Calculated properties

Task: estimate the r2SCAN+D4 result for neutral gold on the magnesium site in BaMgAu (P-6m2) (simulation box of 24 atoms).
Answer: N(E) within ~0.4 eV of E_F 0.687 states/eV per atom

Task: estimate the r2SCAN result for a neutral La vacancy in LaIr2Ge (I41/amd) (32-atom cell).
Answer: mean radial displacement of the defect's first coordination shell (positive outward) -0.034 angstrom and largest host-atom relaxation distance 0.128 angstrom

Q: What does PBEsol give for the (110) surface of La2AgAs (Cmcm) (8.0 Å thick)?
A: The surface energy is 0.9 J/m^2.

Q: What does HSE06 give for antimony replacing tin in SnGe11 (Cm) (substitution level 1/4)?
A: The N(E) within ~0.4 eV of E_F is 0.141 states/eV per atom.

Task: estimate the HSE06 result for boron replacing nitrogen (next to 3 Mo and 3 V) in V3Mo5N8 (P-3m1) (substitution level 1/16).
Answer: N(E) within ~0.4 eV of E_F 0.348 states/eV per atom

Task: estimate the optB86b-vdW result for a neutral missing vanadium atom in HfVCo4 (F-43m) (simulation box of 24 atoms) (remark: doubtful: the run may have ended in a false, metastable or unconverged electronic or spin state).
Answer: N(E) within ~0.4 eV of E_F 1.555 states/eV per atom, spin polarisation near the Fermi level -1.17 %, M_tot per cell 0.442 μB and maximum atom-resolved spin moment 0.087 μB

Q: What does MACE-MPA-0 (machine-learned potential) give for neutral interstitial lithium in Ba4Bi2O (P21/m) (pure-element reservoirs, 28-atom supercell)?
A: The defect formation energy is 0.1 eV.

Task: estimate the HSE06 result for IrRh (Pmmn).
Answer: N(E) within ~0.2 eV of E_F 0.842 states/eV per atom

Q: What does HSE06 give for mercury replacing silver in MgAg2SiSSe3 (Cm) (substitution level 1/8)?
A: The calculated max. energy gap near E_F is 1.022 eV and the calculated gap between the highest occupied and lowest unoccupied levels is 0.000 eV.

Q: What does r2SCAN give for neutral gallium on the rhodium site (14-fold site) in Sc2Rh5GaB2 (P4/mbm) (simulation box of 40 atoms)?
A: The N(E) within ~0.4 eV of E_F is 0.304 states/eV per atom.

Q: What does PET-OMat-S (machine-learned potential) give for DyTi2In4 (I4/mmm)?
A: The incompressibility is 74 GPa.

Q: What does DD-RSH-CAM give for a neutral O interstitial in K3BiO4 (P-1) (32-atom cell)?
A: The calculated max. energy gap near E_F is 4.992 eV and the calculated gap between the highest occupied and lowest unoccupied levels is 4.992 eV.

Q: What does DD-r2SCANH give for tellurium replacing iodine in H6AlO4I (C2/c) (substitution level 1/4)?
A: The calculated gap between the highest occupied and lowest unoccupied levels is 3.451 eV, the M_tot per cell is 1 μB and the maximum atom-resolved spin moment is 0.599 μB.

Q: What does HSE06 give for the (100) surface of Au4Ag3Sn2 (C2/m) (4.4 Å thick) (remark: doubtful)?
A: The N(E) within ~0.2 eV of E_F is 0.453 states/eV per atom.

Task: estimate the r2SCAN result for the (100) surface of EuPtGe3 (I4mm) (8.9 Å thick).
Answer: spin polarisation near the Fermi level 66.85 % and maximum atom-resolved spin moment 6.492 μB

Q: What does PET-OMat-S (machine-learned potential) give for MnFeCoPt (P4mm)?
A: The formation energy is 0.0 eV per atom.

Task: estimate the r2SCAN+rVV10 result for the (110) surface of Rh3NiGa2 (P4/mmm) (8.4 Å thick) (remark: doubtful).
Answer: spin polarisation near the Fermi level -18.64 %

Task: estimate the r2SCAN+D3(BJ)-ATM result for the (101) surface of alpha-NaAlH4 (9.0 Å thick).
Answer: ionization energy 5.9 eV

Q: What does optB88-vdW give for silicon replacing aluminum in TiRuRhAl (F-43m) (substitution level 1/8)?
A: The N(E) within ~0.4 eV of E_F is 0.375 states/eV per atom.

Task: estimate the r2SCAN+SOC result for CsScS2 (P63/mmc).
Answer: calculated max. energy gap near E_F 2.028 eV and calculated gap between the highest occupied and lowest unoccupied levels 2.028 eV

Q: What does r2SCAN give for the (110) surface of PtGe2 (Fm-3m) (10.6 Å thick)?
A: The surface energy is 0.8 J/m^2.

Task: estimate the r2SCAN result for aluminum replacing germanium in Zr4AuGe (P4/mcc) (substitution level 1/4).
Answer: lattice parameter a 6.732 angstrom, c-axis length 5.499 angstrom, avg. dopant–NN distance (10 neighbors) 2.847 angstrom and ΔV/V (per-atom volumes) 0.535 %

Q: What does PBEsol give for vanadium replacing cadmium in wurtzite-stannite Cu2CdSiS4 (substitution level 1/4)?
A: The M_tot per cell is 3 μB and the maximum atom-resolved spin moment is 2.299 μB.

Q: What does HSE06 give for a (10-10)-oriented slab of MgPdGa (≈8-Å-thick layer with the outermost Ga substituted by Al, indices in the ordered crystal's lattice basis)?
A: The work function φ is 4.3 eV.

Q: What does r2SCAN give for arsenic replacing silicon in SrRhGeSi2 (I4mm) (substitution level 1/10)?
A: The lattice parameter a is 4.312 angstrom, the c-axis length is 10.17 angstrom, the avg. dopant–NN distance (4 neighbors) is 2.585 angstrom and the ΔV/V (per-atom volumes) is 0.854 %.

Task: estimate the MS2 result for Ni5Ge2 (Cccm).
Answer: N(E) within ~0.4 eV of E_F 0.698 states/eV per atom

Q: What does PBEsol give for the (101) surface of Ti3Bi (I4/mcm) (11.8 Å thick)?
A: The work function φ is 4.0 eV.

Q: What does TASK give for Co substituting for Zn (site 2 of 2) in 4H-ZnS (P63mc) (1 in 16)?
A: The M_tot per cell is 3 μB and the maximum atom-resolved spin moment is 2.500 μB.

Task: estimate the BEEF-vdW result for the (100) surface of B2NP (P-4m2) (13.0 Å film).
Answer: CBM depth below vacuum 4.9 eV

Task: estimate the r2SCAN+rVV10 result for the (001) surface of bcc V (7.4 Å thick).
Answer: calculated band gap E_g 0.0 eV
When bulk V (Im-3m) is measured, the band gap is 0 eV (a metal, no gap).

Task: estimate the PBEsol+D3 result for InGa3P2As2 (Pmm2).
Answer: calculated max. energy gap near E_F 0.575 eV and calculated gap between the highest occupied and lowest unoccupied levels 0.575 eV

Q: What does TM give for Pt4SeS7 (Pm)?
A: The directional harmonic mean hole mass ⟨1/m_h*⟩⁻¹ is 0.965 m_0.